Relaxed structures from a DFT study of the etch step (*Ge)2(*GeH)Ge(OH) + H2O(g) + H2O(g) → (*Ge)2Ge(OH)2 + *GeH2 + H2O(g) (H2O breaking the Ge-Ge dimer bond, with a second H2O as the proton's relay) on Ge(100)-(2×1), with one H on each dimer atom

They can include metastable forms, forms that only their symmetry keeps from distorting, and reference structures, such as a clean host or a free molecule. Many lattices were held, and may come from another functional. Learned potentials proposed many of the starting structures, and made any amorphous part.

A slab (56 Ge, 28 H and 3 O atoms), relaxed in r2SCAN+rVV10 with the first 32 atoms held:
87
Lattice="11.3135 0 0 0 11.3135 0 0 0 27.5" pbc="T T F"
H 3.677 0.849 6.007
H 9.331 0.846 6
H 4.808 1.98 6.007
H 10.467 1.982 6
H 0.846 3.674 6
H 6.505 3.677 6.007
H 1.982 4.811 6
H 7.637 4.808 6.007
H 3.674 6.503 6
H 9.334 6.505 6.007
H 4.811 7.639 6
H 10.465 7.637 6.007
H 0.849 9.334 6.007
H 6.503 9.331 6
H 1.98 10.465 6.007
H 7.639 10.467 6
Ge 2.828 0 6.937
Ge 8.485 0 6.937
Ge 0 2.828 6.937
Ge 5.657 2.828 6.937
Ge 2.828 5.657 6.937
Ge 8.485 5.657 6.937
Ge 0 8.485 6.937
Ge 5.657 8.485 6.937
Ge 1.414 1.414 8.352
Ge 7.071 1.414 8.352
Ge 4.243 4.243 8.352
Ge 9.899 4.243 8.352
Ge 1.414 7.071 8.352
Ge 7.071 7.071 8.352
Ge 4.243 9.899 8.352
Ge 9.899 9.899 8.352
Ge 11.29 0.023 9.763
Ge 2.81 2.848 9.764
Ge 8.508 2.805 9.766
Ge 0.022 5.634 9.761
Ge 5.635 5.678 9.763
Ge 2.849 8.463 9.765
Ge 8.462 8.507 9.762
Ge 5.68 11.292 9.761
Ge 4.244 1.411 11.097
Ge 7.068 4.241 11.097
Ge 9.898 7.069 11.091
Ge 1.413 9.9 11.095
Ge 9.9 1.413 11.269
Ge 1.412 4.239 11.258
Ge 4.243 7.068 11.265
Ge 7.072 9.902 11.259
Ge 5.659 2.822 12.469
Ge 8.487 5.654 12.461
Ge 0 8.48 12.46
Ge 2.831 11.31 12.465
Ge 0.007 2.826 12.728
Ge 2.824 5.649 12.723
Ge 5.654 8.494 12.72
Ge 8.483 11.31 12.732
Ge 1.5 1.331 14.025
Ge 6.99 1.487 14.035
Ge 4.305 4.149 14.025
Ge 9.821 4.316 14.019
Ge 7.162 7.014 14.011
Ge 1.336 7.15 14.021
Ge 9.987 9.817 14.02
Ge 4.167 9.984 14.031
Ge 6.197 5.135 15.237
Ge 5.129 0.529 15.309
Ge 3.357 2.288 15.304
Ge 7.969 3.346 15.284
Ge 10.785 6.181 15.282
Ge 9.024 7.956 15.288
Ge 2.305 9.008 15.288
Ge 0.536 10.778 15.286
H 2.954 2.675 16.746
H 8.369 2.975 16.724
H 11.161 5.799 16.737
H 8.637 8.334 16.737
H 2.675 8.626 16.739
H 0.148 11.152 16.736
H 5.505 0.136 16.755
O 5.774 5.688 16.909
H 5.372 4.921 17.363
O 5.662 3.175 18.042
H 7.194 5.462 18.146
H 6.46 3.54 18.478
H 8.57 4.88 18.545
H 5.165 2.72 18.728
O 7.65 4.922 18.823

A slab (56 Ge, 28 H and 3 O atoms), relaxed in r2SCAN+rVV10 with the first 32 atoms held:
87
Lattice="11.3135 0 0 0 11.3135 0 0 0 27.5" pbc="T T F"
H 3.677 0.849 6.007
H 9.331 0.846 6
H 4.808 1.98 6.007
H 10.467 1.982 6
H 0.846 3.674 6
H 6.505 3.677 6.007
H 1.982 4.811 6
H 7.637 4.808 6.007
H 3.674 6.503 6
H 9.334 6.505 6.007
H 4.811 7.639 6
H 10.465 7.637 6.007
H 0.849 9.334 6.007
H 6.503 9.331 6
H 1.98 10.465 6.007
H 7.639 10.467 6
Ge 2.828 0 6.937
Ge 8.485 0 6.937
Ge 0 2.828 6.937
Ge 5.657 2.828 6.937
Ge 2.828 5.657 6.937
Ge 8.485 5.657 6.937
Ge 0 8.485 6.937
Ge 5.657 8.485 6.937
Ge 1.414 1.414 8.352
Ge 7.071 1.414 8.352
Ge 4.243 4.243 8.352
Ge 9.899 4.243 8.352
Ge 1.414 7.071 8.352
Ge 7.071 7.071 8.352
Ge 4.243 9.899 8.352
Ge 9.899 9.899 8.352
Ge 11.287 0.027 9.762
Ge 2.827 2.844 9.768
Ge 8.511 2.803 9.768
Ge 0.007 5.641 9.759
Ge 5.631 5.683 9.76
Ge 2.848 8.466 9.762
Ge 8.469 8.486 9.767
Ge 5.671 11.308 9.76
Ge 4.273 1.438 11.139
Ge 7.065 4.248 11.09
Ge 9.877 7.039 11.136
Ge 1.415 9.906 11.089
Ge 1.402 4.236 11.22
Ge 7.073 9.906 11.217
Ge 9.903 1.414 11.272
Ge 4.24 7.073 11.261
Ge 2.832 0.006 12.464
Ge 5.725 2.846 12.53
Ge 8.47 5.589 12.527
Ge 0 8.483 12.453
Ge 8.445 -0.001 12.697
Ge 0.006 2.862 12.711
Ge 2.781 5.662 12.685
Ge 5.644 8.535 12.688
Ge 1.484 1.346 14.003
Ge 4.223 4.126 13.989
Ge 7.179 7.083 13.979
Ge 1.329 7.162 14.027
Ge 9.983 9.855 13.976
Ge 4.16 9.994 14.034
Ge 7.093 1.524 14.081
Ge 9.777 4.212 14.085
Ge 5.566 5.747 15.226
Ge 10.774 6.145 15.249
Ge 5.175 0.534 15.272
Ge 3.353 2.254 15.306
Ge 9.064 7.984 15.251
Ge 2.284 9.039 15.287
Ge 0.516 10.803 15.265
Ge 8.389 2.91 15.655
H 9.463 1.841 16.03
O 4.619 6.972 16.123
H 6.923 4.104 16.544
H 3.854 6.595 16.575
H 5.495 0.15 16.738
H 2.97 2.678 16.744
H 11.125 5.846 16.739
H 8.666 8.418 16.699
H 0.116 11.178 16.711
O 6.26 4.864 16.814
H 2.597 8.701 16.762
H 6.85 5.47 17.372
H 8.249 7.05 17.805
H 8.829 5.652 18.034
O 8.034 6.182 18.182

A slab (56 Ge, 28 H and 3 O atoms), relaxed in r2SCAN+rVV10 with the first 32 atoms held:
87
Lattice="11.3135 0 0 0 11.3135 0 0 0 27.5" pbc="T T F"
H 3.677 0.849 6.007
H 9.331 0.846 6
H 4.808 1.98 6.007
H 10.467 1.982 6
H 0.846 3.674 6
H 6.505 3.677 6.007
H 1.982 4.811 6
H 7.637 4.808 6.007
H 3.674 6.503 6
H 9.334 6.505 6.007
H 4.811 7.639 6
H 10.465 7.637 6.007
H 0.849 9.334 6.007
H 6.503 9.331 6
H 1.98 10.465 6.007
H 7.639 10.467 6
Ge 2.828 0 6.937
Ge 8.485 0 6.937
Ge 0 2.828 6.937
Ge 5.657 2.828 6.937
Ge 2.828 5.657 6.937
Ge 8.485 5.657 6.937
Ge 0 8.485 6.937
Ge 5.657 8.485 6.937
Ge 1.414 1.414 8.352
Ge 7.071 1.414 8.352
Ge 4.243 4.243 8.352
Ge 9.899 4.243 8.352
Ge 1.414 7.071 8.352
Ge 7.071 7.071 8.352
Ge 4.243 9.899 8.352
Ge 9.899 9.899 8.352
Ge 11.29 0.026 9.762
Ge 2.827 2.845 9.765
Ge 8.512 2.804 9.765
Ge 0.003 5.642 9.759
Ge 5.632 5.685 9.765
Ge 2.851 8.465 9.767
Ge 8.469 8.483 9.765
Ge 5.673 11.304 9.759
Ge 4.271 1.433 11.131
Ge 7.076 4.251 11.092
Ge 9.876 7.04 11.14
Ge 1.413 9.903 11.092
Ge 1.412 4.247 11.212
Ge 7.064 9.889 11.215
Ge 9.902 1.416 11.269
Ge 4.246 7.075 11.272
Ge 2.835 0.004 12.462
Ge 5.702 2.866 12.511
Ge 8.453 5.611 12.542
Ge 11.307 8.486 12.455
Ge 0.027 2.858 12.696
Ge 2.783 5.663 12.687
Ge 5.665 8.516 12.715
Ge 8.465 11.276 12.678
Ge 1.483 1.338 14.001
Ge 7.014 1.444 14.011
Ge 4.24 4.154 13.991
Ge 7.173 7.059 14.044
Ge 1.32 7.157 14.014
Ge 9.967 9.821 13.999
Ge 4.152 9.979 14.03
Ge 9.87 4.305 14.059
Ge 5.128 0.526 15.285
Ge 3.341 2.281 15.287
Ge 5.553 5.738 15.313
Ge 10.804 6.192 15.325
Ge 9.051 7.975 15.324
Ge 2.279 9.024 15.277
Ge 0.514 10.789 15.251
Ge 8.627 2.666 15.369
H 9.657 1.616 15.822
O 4.478 7.031 15.95
H 5.51 0.161 16.74
H 2.968 2.684 16.733
H 8.012 3.222 16.658
H 11.276 5.831 16.747
H 4.028 6.726 16.749
H 8.66 8.428 16.747
H 0.125 11.181 16.697
H 6.228 4.064 16.822
H 2.568 8.718 16.762
O 6.069 5.013 16.898
H 7.705 5.511 17.495
O 8.668 5.618 17.613
H 8.771 6.251 18.33

A slab (56 Ge, 28 H and 3 O atoms), relaxed in r2SCAN+rVV10 with the first 32 atoms held:
87
Lattice="11.3135 0 0 0 11.3135 0 0 0 27.5" pbc="T T F"
H 3.677 0.849 6.007
H 9.331 0.846 6
H 4.808 1.98 6.007
H 10.467 1.982 6
H 0.846 3.674 6
H 6.505 3.677 6.007
H 1.982 4.811 6
H 7.637 4.808 6.007
H 3.674 6.503 6
H 9.334 6.505 6.007
H 4.811 7.639 6
H 10.465 7.637 6.007
H 0.849 9.334 6.007
H 6.503 9.331 6
H 1.98 10.465 6.007
H 7.639 10.467 6
Ge 2.828 0 6.937
Ge 8.485 0 6.937
Ge 0 2.828 6.937
Ge 5.657 2.828 6.937
Ge 2.828 5.657 6.937
Ge 8.485 5.657 6.937
Ge 0 8.485 6.937
Ge 5.657 8.485 6.937
Ge 1.414 1.414 8.352
Ge 7.071 1.414 8.352
Ge 4.243 4.243 8.352
Ge 9.899 4.243 8.352
Ge 1.414 7.071 8.352
Ge 7.071 7.071 8.352
Ge 4.243 9.899 8.352
Ge 9.899 9.899 8.352
Ge 11.29 0.023 9.762
Ge 8.506 2.806 9.765
Ge 2.807 2.851 9.765
Ge 0.023 5.635 9.76
Ge 5.634 5.68 9.763
Ge 2.851 8.461 9.763
Ge 8.463 8.508 9.764
Ge 5.678 11.295 9.76
Ge 4.247 1.417 11.098
Ge 7.068 4.242 11.096
Ge 9.902 7.07 11.092
Ge 1.415 9.899 11.09
Ge 9.899 1.415 11.264
Ge 1.414 4.246 11.261
Ge 4.242 7.067 11.265
Ge 7.07 9.905 11.259
Ge 5.653 2.836 12.475
Ge 8.491 5.652 12.458
Ge 0.002 8.486 12.46
Ge 2.833 11.308 12.456
Ge 8.484 0 12.729
Ge 0.004 2.829 12.722
Ge 2.828 5.652 12.733
Ge 5.657 8.49 12.718
Ge 1.5 1.33 14.008
Ge 6.991 1.495 14.028
Ge 4.301 4.154 14.046
Ge 9.825 4.319 14.024
Ge 7.164 7.007 14.003
Ge 1.334 7.149 14.022
Ge 9.978 9.816 14.019
Ge 4.17 9.985 14.022
Ge 6.214 5.131 15.245
Ge 5.125 0.533 15.295
Ge 3.343 2.284 15.299
Ge 7.973 3.344 15.293
Ge 10.784 6.188 15.286
Ge 9.017 7.956 15.288
Ge 2.295 9.024 15.274
Ge 0.525 10.791 15.276
H 5.507 0.14 16.741
H 2.921 2.626 16.74
H 8.336 2.988 16.748
H 11.161 5.814 16.741
H 8.629 8.338 16.734
H 2.667 8.657 16.737
H 0.155 11.168 16.73
O 5.811 5.753 16.897
H 3.985 5.987 16.934
O 3.076 5.644 17.073
H 2.522 6.416 17.23
H 5.664 5.015 17.527
H 3.849 4.349 18.239
O 4.65 3.852 18.496
H 4.678 3.875 19.457

A slab (56 Ge, 28 H and 3 O atoms), relaxed in r2SCAN+rVV10 with the first 32 atoms held:
87
Lattice="11.3135 0 0 0 11.3135 0 0 0 27.5" pbc="T T F"
H 3.677 0.849 6.007
H 9.331 0.846 6
H 4.808 1.98 6.007
H 10.467 1.982 6
H 0.846 3.674 6
H 6.505 3.677 6.007
H 1.982 4.811 6
H 7.637 4.808 6.007
H 3.674 6.503 6
H 9.334 6.505 6.007
H 4.811 7.639 6
H 10.465 7.637 6.007
H 0.849 9.334 6.007
H 6.503 9.331 6
H 1.98 10.465 6.007
H 7.639 10.467 6
Ge 2.828 0 6.937
Ge 8.485 0 6.937
Ge 0 2.828 6.937
Ge 5.657 2.828 6.937
Ge 2.828 5.657 6.937
Ge 8.485 5.657 6.937
Ge 0 8.485 6.937
Ge 5.657 8.485 6.937
Ge 1.414 1.414 8.352
Ge 7.071 1.414 8.352
Ge 4.243 4.243 8.352
Ge 9.899 4.243 8.352
Ge 1.414 7.071 8.352
Ge 7.071 7.071 8.352
Ge 4.243 9.899 8.352
Ge 9.899 9.899 8.352
Ge 11.29 0.022 9.763
Ge 8.506 2.806 9.766
Ge 2.806 2.852 9.763
Ge 0.021 5.635 9.759
Ge 5.634 5.68 9.763
Ge 2.849 8.464 9.765
Ge 8.463 8.508 9.762
Ge 5.679 11.293 9.759
Ge 4.245 1.415 11.09
Ge 7.069 4.243 11.095
Ge 9.899 7.07 11.09
Ge 1.412 9.9 11.096
Ge 9.898 1.413 11.266
Ge 1.411 4.243 11.258
Ge 4.244 7.073 11.263
Ge 7.07 9.902 11.259
Ge 2.831 0.002 12.458
Ge 5.658 2.826 12.463
Ge 8.49 5.654 12.46
Ge 11.312 8.482 12.462
Ge 0.002 2.829 12.723
Ge 2.822 5.658 12.719
Ge 5.657 8.494 12.722
Ge 8.482 11.311 12.73
Ge 1.497 1.334 14.016
Ge 6.993 1.496 14.029
Ge 4.304 4.156 14.014
Ge 9.819 4.315 14.021
Ge 7.166 7.013 14.012
Ge 1.333 7.15 14.022
Ge 9.982 9.816 14.023
Ge 4.165 9.986 14.022
Ge 6.197 5.131 15.23
Ge 5.128 0.533 15.294
Ge 3.355 2.293 15.289
Ge 7.97 3.345 15.293
Ge 10.788 6.175 15.286
Ge 9.028 7.95 15.292
Ge 2.303 9.013 15.282
Ge 0.534 10.783 15.278
H 5.495 0.143 16.746
H 2.956 2.678 16.734
H 8.36 2.974 16.73
H 11.167 5.8 16.738
H 8.638 8.33 16.742
H 2.679 8.638 16.734
H 0.156 11.165 16.73
O 5.749 5.686 16.902
H 5.317 4.928 17.34
O 5.666 3.176 18.038
H 7.138 5.465 18.054
H 6.45 3.533 18.499
H 5.23 2.581 18.654
O 7.714 4.944 18.655
H 7.9 5.518 19.402

A slab (56 Ge, 28 H and 3 O atoms), relaxed in r2SCAN+rVV10 with the first 32 atoms held:
87
Lattice="11.3135 0 0 0 11.3135 0 0 0 27.5" pbc="T T F"
H 3.677 0.849 6.007
H 9.331 0.846 6
H 4.808 1.98 6.007
H 10.467 1.982 6
H 0.846 3.674 6
H 6.505 3.677 6.007
H 1.982 4.811 6
H 7.637 4.808 6.007
H 3.674 6.503 6
H 9.334 6.505 6.007
H 4.811 7.639 6
H 10.465 7.637 6.007
H 0.849 9.334 6.007
H 6.503 9.331 6
H 1.98 10.465 6.007
H 7.639 10.467 6
Ge 2.828 0 6.937
Ge 8.485 0 6.937
Ge 0 2.828 6.937
Ge 5.657 2.828 6.937
Ge 2.828 5.657 6.937
Ge 8.485 5.657 6.937
Ge 0 8.485 6.937
Ge 5.657 8.485 6.937
Ge 1.414 1.414 8.352
Ge 7.071 1.414 8.352
Ge 4.243 4.243 8.352
Ge 9.899 4.243 8.352
Ge 1.414 7.071 8.352
Ge 7.071 7.071 8.352
Ge 4.243 9.899 8.352
Ge 9.899 9.899 8.352
Ge 11.289 0.023 9.762
Ge 2.812 2.849 9.766
Ge 8.505 2.804 9.766
Ge 0.026 5.633 9.76
Ge 5.634 5.676 9.763
Ge 2.85 8.46 9.763
Ge 8.461 8.511 9.761
Ge 5.678 11.299 9.763
Ge 4.248 1.421 11.108
Ge 7.065 4.237 11.101
Ge 9.903 7.072 11.08
Ge 1.414 9.9 11.088
Ge 9.898 1.413 11.267
Ge 1.417 4.241 11.262
Ge 4.243 7.066 11.263
Ge 7.071 9.909 11.258
Ge 8.502 5.647 12.444
Ge 5.659 2.832 12.498
Ge 11.312 8.485 12.454
Ge 2.827 11.311 12.456
Ge 8.479 0.006 12.738
Ge 0.006 2.825 12.722
Ge 2.828 5.651 12.733
Ge 5.652 8.495 12.707
Ge 1.497 1.329 14.017
Ge 9.823 4.314 14.015
Ge 7.163 7.005 13.974
Ge 1.332 7.153 14.016
Ge 9.983 9.82 14.018
Ge 4.168 9.985 14.011
Ge 6.986 1.486 14.064
Ge 4.292 4.148 14.067
Ge 6.206 5.139 15.243
Ge 5.123 0.505 15.321
Ge 3.35 2.259 15.317
Ge 7.971 3.358 15.298
Ge 10.785 6.179 15.277
Ge 9.019 7.948 15.269
Ge 2.306 9.013 15.275
Ge 0.534 10.779 15.28
H 5.477 0.04 16.745
H 8.401 3.038 16.742
H 11.156 5.804 16.733
H 8.616 8.317 16.721
H 2.685 8.63 16.726
H 0.156 11.156 16.732
H 2.913 2.624 16.752
O 5.794 5.783 16.908
H 6.206 6.645 17.035
O 5.645 2.729 17.499
H 6.462 2.885 17.983
H 4.981 3.284 17.962
H 4.548 5.231 18.022
H 3.119 4.739 18.373
O 4.042 4.647 18.625

A slab (56 Ge, 28 H and 3 O atoms), relaxed in r2SCAN+rVV10 with the first 32 atoms held:
87
Lattice="11.3135 0 0 0 11.3135 0 0 0 27.5" pbc="T T F"
H 3.677 0.849 6.007
H 9.331 0.846 6
H 4.808 1.98 6.007
H 10.467 1.982 6
H 0.846 3.674 6
H 6.505 3.677 6.007
H 1.982 4.811 6
H 7.637 4.808 6.007
H 3.674 6.503 6
H 9.334 6.505 6.007
H 4.811 7.639 6
H 10.465 7.637 6.007
H 0.849 9.334 6.007
H 6.503 9.331 6
H 1.98 10.465 6.007
H 7.639 10.467 6
Ge 2.828 0 6.937
Ge 8.485 0 6.937
Ge 0 2.828 6.937
Ge 5.657 2.828 6.937
Ge 2.828 5.657 6.937
Ge 8.485 5.657 6.937
Ge 0 8.485 6.937
Ge 5.657 8.485 6.937
Ge 1.414 1.414 8.352
Ge 7.071 1.414 8.352
Ge 4.243 4.243 8.352
Ge 9.899 4.243 8.352
Ge 1.414 7.071 8.352
Ge 7.071 7.071 8.352
Ge 4.243 9.899 8.352
Ge 9.899 9.899 8.352
Ge 11.29 0.023 9.764
Ge 8.507 2.806 9.765
Ge 2.807 2.851 9.764
Ge 0.022 5.634 9.76
Ge 5.633 5.681 9.763
Ge 2.85 8.464 9.765
Ge 8.462 8.508 9.762
Ge 5.679 11.292 9.76
Ge 4.242 1.412 11.093
Ge 7.068 4.243 11.093
Ge 9.901 7.072 11.09
Ge 1.413 9.9 11.095
Ge 9.899 1.413 11.267
Ge 1.412 4.244 11.258
Ge 4.242 7.072 11.266
Ge 7.071 9.903 11.26
Ge 2.829 0 12.462
Ge 5.657 2.825 12.462
Ge 8.486 5.658 12.456
Ge 0.001 8.483 12.462
Ge 0.005 2.829 12.723
Ge 2.822 5.657 12.724
Ge 5.654 8.497 12.723
Ge 8.484 11.31 12.73
Ge 1.498 1.335 14.02
Ge 6.989 1.49 14.024
Ge 4.306 4.154 14.017
Ge 9.821 4.321 14.012
Ge 7.162 7.015 14.01
Ge 1.335 7.153 14.026
Ge 9.984 9.819 14.023
Ge 4.165 9.988 14.026
Ge 6.195 5.137 15.236
Ge 5.13 0.533 15.301
Ge 3.359 2.292 15.292
Ge 7.968 3.347 15.272
Ge 10.783 6.18 15.283
Ge 9.023 7.957 15.29
Ge 2.304 9.016 15.287
Ge 0.534 10.785 15.283
H 5.504 0.146 16.748
H 2.955 2.678 16.734
H 8.373 2.964 16.707
H 11.155 5.795 16.736
H 8.64 8.332 16.74
H 2.678 8.638 16.739
H 0.152 11.166 16.734
O 5.756 5.697 16.901
H 5.366 4.925 17.36
O 5.659 3.21 18.064
H 7.192 5.475 18.091
H 8.581 4.881 18.419
H 6.472 3.576 18.474
O 7.679 4.939 18.75
H 5.172 2.779 18.773

A slab (56 Ge, 26 H and 2 O atoms), relaxed in r2SCAN+rVV10 with the first 32 atoms held:
84
Lattice="11.3135 0 0 0 11.3135 0 0 0 27.5" pbc="T T F"
H 3.677 0.849 6.007
H 9.331 0.846 6
H 4.808 1.98 6.007
H 10.467 1.982 6
H 0.846 3.674 6
H 6.505 3.677 6.007
H 1.982 4.811 6
H 7.637 4.808 6.007
H 3.674 6.503 6
H 9.334 6.505 6.007
H 4.811 7.639 6
H 10.465 7.637 6.007
H 0.849 9.334 6.007
H 6.503 9.331 6
H 1.98 10.465 6.007
H 7.639 10.467 6
Ge 2.828 0 6.937
Ge 8.485 0 6.937
Ge 0 2.828 6.937
Ge 5.657 2.828 6.937
Ge 2.828 5.657 6.937
Ge 8.485 5.657 6.937
Ge 0 8.485 6.937
Ge 5.657 8.485 6.937
Ge 1.414 1.414 8.352
Ge 7.071 1.414 8.352
Ge 4.243 4.243 8.352
Ge 9.899 4.243 8.352
Ge 1.414 7.071 8.352
Ge 7.071 7.071 8.352
Ge 4.243 9.899 8.352
Ge 9.899 9.899 8.352
Ge 11.292 0.021 9.761
Ge 2.827 2.845 9.766
Ge 8.514 2.8 9.763
Ge 0.006 5.642 9.759
Ge 5.628 5.685 9.763
Ge 2.85 8.463 9.766
Ge 8.469 8.486 9.766
Ge 5.671 11.308 9.758
Ge 4.27 1.433 11.135
Ge 7.071 4.243 11.082
Ge 9.879 7.042 11.136
Ge 1.414 9.901 11.095
Ge 1.422 4.253 11.216
Ge 7.061 9.894 11.215
Ge 9.904 1.411 11.266
Ge 4.24 7.073 11.272
Ge 2.834 0.002 12.465
Ge 5.703 2.866 12.516
Ge 8.444 5.612 12.519
Ge 0 8.477 12.463
Ge 0.039 2.848 12.683
Ge 2.797 5.654 12.708
Ge 5.66 8.518 12.704
Ge 8.467 11.275 12.683
Ge 1.49 1.339 14.007
Ge 7.008 1.439 14.017
Ge 4.266 4.155 14.019
Ge 9.871 4.303 14.017
Ge 7.153 7.05 14.022
Ge 1.335 7.158 14.033
Ge 9.975 9.82 14.003
Ge 4.154 9.977 14.032
Ge 5.122 0.524 15.295
Ge 3.344 2.284 15.298
Ge 8.63 2.681 15.348
Ge 10.788 6.187 15.294
Ge 9.03 7.968 15.295
Ge 2.287 9.025 15.295
Ge 0.521 10.791 15.257
Ge 5.569 5.741 15.357
H 9.653 1.655 15.868
O 4.365 6.94 15.948
H 8.028 3.287 16.633
H 5.509 0.153 16.746
H 2.967 2.674 16.745
H 11.159 5.803 16.745
H 8.647 8.353 16.742
H 0.126 11.185 16.699
H 2.58 8.737 16.782
H 6.811 4.477 16.894
H 4.383 6.944 16.914
O 6.14 5.169 16.953
